Simulation summary

Interstitial Cl in 3C-SiC [F-43m] (charge +1, no free-carrier scattering, 1e20 defects/cm³, 300 K, relaxation-time approximation) was studied in PBEsol (partly with r2SCAN force constants) + T-matrix and Boltzmann transport (remark: the same calculation in r2SCAN missed its lab check on dopants that give free carriers; the defect's scattering is probably a little low; may not be converged in the phonon mesh; from a small supercell, whose images affect the defect strongly), where its frequency at which the cumulative κ$_{L}$ reaches 50% of its total equals 2.6 THz and its phonon MFP at 50% thermal conductivity accumulation equals 1200 nm.